First-principles data

[r2SCAN ΔSCF on r2SCAN+rVV10 geometries] SiO2(101) (α-cristobalite, single SiOH: 4.9 nm⁻²), C atom (in C4H13N2OZr; bonded to 3 H and N; C-N 1.45 Å) of the adsorbed product of the step O-Zr(NMe2)3* + H2O → O-Zr(NMe2)2(OH)* + HNMe2 (earlier: Zr(NMe2)4 binds at O-H and loses NMe2 as HNMe2), coverage = 0.61/nm2 (remark: not checked against measurements; the product may have lower forms): C 1s XPS chemical shift referenced to carbon bonded to 3 H and N in gaseous tetrakis(dimethylamido)zirconium(IV) = 0.66 eV, ΔE_initial(C 1s) relative to C bonded to 3 H and N in Zr(NMe₂)₄(g) = 1.14 eV, final-state (screening) part of the C 1s shift (relative to C bonded to 3 H and N in gaseous Zr(NMe2)4) = -0.48 eV
[rev-vdW-DF2//r2SCAN+rVV10] initially clean rutile TiO2(110) with 1.7 adsorbed HBr molecules per nm², removal of one surface atom as H2O(g), 1.15 nm^2 surface supercell (remark: not checked against measurements; an upper bound; sensitive to the slab's thickness): removal energy at the easiest site found, with any ligands taken from the surface = 2.85 eV
[DFT (PBEsol)] Ni2Si (Pnma), Cl on Ni's site, the 4c Ni site whose nearest neighbor is Si at 2.32 Å (remark: not checked against measurements): formation energy relative to the most stable Cl site in the extreme Ni-rich limit, where a native defect has zero formation energy = 2.55 eV, formation energy relative to the most stable Cl site in the extreme Si-rich limit, where a native defect has zero formation energy = 0.00 eV, formation energy above that of the most favorable Cl site, for chemical potentials at the middle of their allowed range = 0.91 eV
[rev-vdW-DF2//r2SCAN+rVV10] bare TiN(100) surface, reaction MoO2Br2 → MoO2Br* + Br* at a full inhibitor layer of acetylacetone (enol) (bound by Hacac → C5H7O2* + ½ H2; 3.4 per nm²), simulation cell cross-section 1.78 nm² (remark: not checked against measurements; from a constrained structure, not a true saddle; its electronic state is in doubt): transition-state energy referenced to the reactants at infinite separation = 0.23 eV, TS energy on the inhibited surface relative to that on the uninhibited surface, each at its best site = 3.71 eV